Calculated properties

compound & symmetry & method & remark & magnetic moment per atom [μB/atom] \\
\hline
MnFeCo3Ni3 & Cccm & HSE06 & - & 1.83 \\
cubic Sr2LuFeO6 & Fm-3m & r2SCAN & not the ground state & 0.30 \\